Simulation summary

compound  symmetry  case  method  remark  result  expt.
Cd4Te3Se  P-43m  -  SevenNet-l3i5 (machine-learned potential)  -  compression modulus 36 GPa  -
SnCdSb₂  R3m, rhombohedral  substitutional S impurity at the Sb site (SSb) (next to 1 Cd and 3 Sn), site fraction 1/14  PBE  -  energy of substitution 0.06 eV  -
FeLiSSe  P3m1, trigonal  (112̄0) facet, 8.8 Å thick film  LDA  doubtful  work function Φ 4.42 eV  -
TiHfGe₂Si₂  C2, monoclinic  (100) facet, 6.6 Å thick film  PBE  -  DOS within ~0.2 eV of EF 0.609 states/eV per atom  -
MoTaC₂  Imm2, orthorhombic  (100) facet, 7.4 Å thick film  vdW-DF2  -  DOS within ~0.2 eV of EF 0.710 states/eV per atom  -
anti-CdI2-type Ti₂O  P3̄m1, trigonal  -  MACE-MPA-0 (machine-learned potential)  -  enthalpy of formation -1.89 eV per atom  -
t-Se  -  -  r2SCAN+D3(BJ)  -  a-axis length 4.323 Å; c 5.024 Å; crystal density 4.839 g cm⁻³; average nearest-neighbour interatomic distance 2.383 Å; Se–neighbour distance averaged over the 2 closest atoms 2.383 Å  a = 4.366, c = 4.959 Å (grey hexagonal), density 4.82 g/cm³ (grey, 293 K)
Co₂PAs  Pmn2₁, orthorhombic  (010) facet, 15.6 Å thick film  SevenNet-l3i5 (machine-learned potential)  -  specific surface energy 1.44 J m⁻²  -
Ga₃AsSb₂  Imm2, orthorhombic  (010) facet, 19.0 Å thick film  PBEsol  -  specific surface energy 0.57 J m⁻²  -
Co3Ni2Si10  C2/m  (100) surface, 10.8 Å film  LDA  -  specific surface energy 2.22 J m⁻²  -
La3LuO6  Cm  (010) surface, 5.8 Å film  LDA  doubtful: the cell's symmetry or starting geometry may have kept it from a lower structure  conduction band minimum below the vacuum level 1.56 eV  -
HfO2  Pca21  (100) surface, 7.8 Å film  RPBE  -  VBM depth below vacuum 7.07 eV  -